Within HSE06 on r²SCAN geometries, an O atom (neighbours In at 2.05 Å (which has 5 O), In at 2.11 Å (4 O), In at 2.13 Å (5 O); 3.69 Å from the defect) at an O vacancy holding one H (charge 0; as H on metal; the missing O was bonded to 3 In; nearest metals In at 1.9 Å, In at 2.1 Å, In at 2.5 Å, Zn at 2.6 Å and In at 3.6 Å) in amorphous In-Ga-Zn-O (In:Ga:Zn = 3:1:1) (remark: not checked against measurements; a learned potential made the glass; this form is never the stable one in HSE06) is found to have an A_iso(¹⁷O) of -24.5 MHz, a principal ¹⁷O hyperfine coupling constant of smallest magnitude of -15.4 MHz, a principal value of A(¹⁷O) with the second-largest magnitude of -15.7 MHz and a ¹⁷O hyperfine coupling A_zz (largest-magnitude principal value) of -42.5 MHz. Within detailed balance with unit sticking on r²SCAN+rVV10//rev-vdW-DF2, SiCl3F* on Si-terminated Mo3Si(110) (remark: the same calculation in rev-vdW-DF2 missed its lab check on binding energies) is found to have a log10(k_des/s⁻¹) at 200 °C of 11.9, a log10(k_des/s⁻¹) at 300 °C of 12.5 and a log10(k_des/s⁻¹) at 400 °C of 12.9. Within scalar-relativistic PBE0, an isolated pair of neutral Al and Ti atoms (lowest electronic state found, head-on collision, by centre-of-mass energy) (remark: not checked against measurements) is found to have a closest-approach distance at 1 eV of 1.893 angstrom, a closest-approach distance at 3 eV of 1.742 angstrom, a closest-approach distance at 10 eV of 1.457 angstrom, a closest-approach distance at 30 eV of 1.193 angstrom, a closest-approach distance at 100 eV of 0.919 angstrom and a closest-approach distance at 300 eV of 0.649 angstrom. an N DB with three Ga back bonds near the Al2O3/(0001) Al0.25Ga0.75N interface (1.0 Å into the Al0.25Ga0.75N from interface 2, the N face, (000-1), of Al0.25Ga0.75N against Al2O3, total charge 0, reaction: N• + H2 → N-H + H) was studied in RPBE (remark: one path at one site in one model; the start was held apart, and is no minimum; not checked against measurements), where its ΔE = E_final − E_initial equals -0.57 eV. Within HSE06 on r²SCAN+rVV10 geometries, Hf0.75Zr0.25O2, polar orthorhombic Pca21 structure, O sublattice 4.69% vacant with no charge compensation (zero stress, single Hf24Zr8O61 SQS, homogeneous polarization switching via the tetragonal phase) is found to have a theoretical band gap (at the transition state) of 1.7 eV. The etch step (*N)3Si(NH2) + HCl(g) → (*N)3SiCl + NH3(g) (HCl replacing NH2) on a-Si3N4 surface at coverages of 4.3 nm⁻² for NH2 and 4.3 nm⁻² for NH (at the silicon atom originally bound to nitrogen at 1.73, 1.73, 1.79 and 1.79 Å, with the 1.73 Å bond being cleaved, 1.16 nm² slab model) was studied in HSE06-D3(BJ)//r²SCAN+rVV10 (remark: one patch of a glass that a learned potential made; one site of one small amorphous model; the surface is metastable, as it has a lower form), where its theoretical thin-slab energy gap before the reaction step, taking surface states into account equals 4.34 eV, its highest occupied level of the slab relative to the vacuum level before reaction equals -5.17 eV and its E_LUMO (slab, before reaction, vs. vacuum) equals -0.83 eV. AlHI2 adsorbed on Al/Ir-terminated IrAl(110) was studied in optB88-vdW//rev-vdW-DF2 (remark: the same calculation in rev-vdW-DF2 missed its lab check; a bond is so stretched that an adsorbate may be little more than its pieces; some starts fell apart, so it may be short-lived), where its ΔE_ads (negative for stable adsorption) equals -3.21 eV and its formation energy relative to Al(s), HI(g) and H2(g) equals -4.85 eV. the gas-phase reaction ScCl3(NMe3) → ScCl3 + NMe3 was studied in PBE0-D3(BJ) (remark: not checked against measurements), where its bond dissociation enthalpy (BDE) at 298 K equals 173.9 kJ mol⁻¹ and its reaction entropy ΔS_r (298 K, 1 bar) equals 165 J/(mol K). Within DFT-LDA, ZrO2:Sc (Pca2₁, 6.25% cation-site substitution, 1.56% of O sites vacant for charge balance) (uniform cation-plane-crossing switching path through Pbcm (oxygen crosses), (001) film, ε_biax = -1%, one quasirandom Zr30Sc2O63 cell) (remark: the same calculation in r2SCAN+rVV10 missed its lab check; real films switch at far lower fields) is found to have an E_c,int from the path's maximum slope, forward direction of 17.0 MV/cm and an intrinsic coercive field from max. dE/dP along the path, backward switching of 16.8 MV/cm. Within r²SCAN with HSE06 band edges, interstitial Pt in ZrO2 [P42/nmc] (remark: a further charge may be stable; a lower state may be missing) is found to have a maximum stable charge state of 5 e and a lowest stable net charge of 0.00 e. The full screw dislocation in SiC [F-43m, #216] (Burgers vector 1/2⟨110⟩, line along ⟨110⟩, core structure: glide set, reconstructed with a double period, dipole array with cores 15 Å apart) was studied in HSE06 on r²SCAN geometries (remark: the same calculation in r2SCAN missed its lab check; the lowest core is split in two, so its energy depends on the cell), where its relative core energy ΔE_core (vs the r2SCAN ground-state core) equals 0.061 eV/Å. Within a mean-field microkinetic model on rev-vdW-DF2 (worse than guessing on published processes), thermal atomic layer deposition of rhodium from [Rh(C2H4)2(acac)] and Al(CH3)3 on the Rh(211) surface (doses: 10 Pa for 2 s then 100 Pa for 10 s, with 5 s purges, acac: acetylacetonate) (remark: this model missed its lab check; every site acts as a step edge in the model; the model has no sink for the precursor's carbon, so any that stays limits growth; saturation is unsure, as dense layers rebuild the surface; no growth of Rh, with solid C favoured; that may be false, as this functional puts deposition too far uphill; not yet steady) is found to have a net Rh loading per cycle at T = 400 °C of 0.00 atoms/nm².